{"formula": "ordered In0.5Ga0.5AlO3", "sg": "Cm, No. 8", "xc": "PBEsol", "mean separation ⟨d⟩ between gallium and its 4 closest neighbors [angstrom]": 1.842, "mean separation ⟨d⟩ between indium and its 4 closest neighbors [angstrom]": 2.123}